Calculated properties

LiZrPt2 [#225] | DFT (PBEsol) (remark: without LO-TO splitting) | maximum zone-center phonon frequency (no LO-TO splitting): 377 cm^-1
Zr2WMoS8 [Pm], +3% biaxial strain in the (001) plane | PBE+D3(BJ) | DOS within ~0.4 eV of E_F: 0.578 states/eV per atom | energy relative to the unstrained structure: 21.42 meV/atom | mean in-plane stress σ_∥ (positive = tensile): 5.883 GPa
Lu2Ga2AlN5 [#107] | DFT (PBE) | V/N: 11.3 Å3/atom
Cd2AsI [#156] | PBE+D3(BJ) | V/N: 33.2 Å3/atom
Sn3N2P2 [#11] | PET-OMat-S (machine-learned potential) | V/N: 22.3 Å3/atom
Sn2GeSi [P3m1] | PET-OMAD-S (machine-learned potential) | heat of formation: 0.09 eV atom⁻¹
Fe3Co2Ni [P-3m1] | rSCAN | V/N: 11.4 Å3/atom
VW3 [#65] | DFT (PBE) | calculated band gap: 0.00 eV
Hg3S2Se [#164] | DFT (PBE) (remark: doubtful) | DOS within ~0.2 eV of E_F: 0.457 states/eV per atom
SrS [#225], on the lattice of SrSe | DFT (PBE) | static dielectric constant κ: 16.6 [lab value: unstrained SrS (Fm-3m): static permittivity 9.4]
W6PtAl [#200] | DFT (PBE) | DOS within ~0.2 eV of E_F: 0.417 states/eV per atom
Sr2ZrSnO6 [#225] | rVV10 | electron effective mass: 0.37 m_e
Sr2PbTiO6 [#87] | SevenNet-0 (machine-learned potential) | heat of formation: -2.43 eV atom⁻¹
ZrSiC2 [P63mc] | PET-OMat-S (machine-learned potential) (remark: without LO-TO splitting) | maximum zone-center phonon frequency (no LO-TO splitting): 775 cm^-1
In3Sb [#25] | DFT (PBE) | V/N: 28.3 Å3/atom
WTaTe4 [#187], +3% biaxial strain in the (0001) plane | rev-vdW-DF2 | V/N: 27.3 Å3/atom
ordered In0.5Ga0.5Se, 2D sheet | DFT (r2SCAN) | CBM depth below vacuum: 4.09 eV
HfZr2N3 [#12] | DFT (PBEsol) (remark: doubtful: it includes the strain energy of another functional's geometry) | energy relative to the ordered P2/m structure: -3.231 meV/atom
Pb2SnTiO6 [P4mm] | DFT (PBE) | electron effective mass: 0.54 m_e
NaLiNb2O6 [#146], +2% biaxial strain in the (11-20) plane, other dimensions held | DFT (PBEsol) | average distance from each atom to its closest neighbor: 1.955 angstrom | shortest Nb–X distance (X in the first shell): 1.876 angstrom | d_max from Nb to its first coordination shell: 2.184 angstrom
PbFeO2 [#123] | PW91 | heat of formation: -0.61 eV atom⁻¹
Cr4GaAlC2 [P-6m2], +1% biaxial strain in the (0001) plane | PET-MAD-S 1.6 (machine-learned potential) | V/N: 11.0 Å3/atom
NbBGe2 [#160] | DFT (PBE) (remark: doubtful: it includes the strain energy of another functional's geometry) | heat of formation: 0.16 eV atom⁻¹
KLaTi2O6 [P4/mmm], +1.2% biaxial strain in the (001) plane | PET-OMat-S+D3(BJ) (machine-learned potential) | V/N: 12.2 Å3/atom
TaSe2, sheet, +1% biaxial strain in its plane | DFT (PBE) | calculated band gap: 0.00 eV
Cu [Fm-3m], at 7.5 GPa | rSCAN | DOS within ~0.2 eV of E_F: 0.276 states/eV per atom | Fermi velocity averaged over the Fermi surface: 11.69 10⁵ m/s
Ge2As2STe4 [#160], +2% biaxial strain in the (0001) plane, other dimensions held | SCAN | calculated band gap: 0.38 eV
MoTe2, 2D sheet, +1.5% uniaxial strain in its plane, at right angles to a shortest lattice vector | PW91 | VBM depth below vacuum: 4.93 eV
TaVO4 [#65], spins alternating (110) planes | DFT (PBE) | net spin moment: 0.00 Bohr magnetons per atom
WMoO6 [P21/c] | DFT (PBE) (remark: doubtful: it includes the strain energy of another functional's geometry) | heat of formation: -1.97 eV atom⁻¹
ZnSnO2 [#99] | PBE+D3(BJ) | volumetric mass density: 5.349 g/cm³ | average distance from each atom to its closest neighbor: 2.075 angstrom | cell parameter a: 3.888 angstrom | average nearest-neighbor distance at the 4-coordinate Zn site: 2.021 angstrom
Pb2SbVO6 [#38], +2% uniaxial strain along [010], other dimensions held | DFT (PBEsol) | net spin moment: 0.14 Bohr magnetons per atom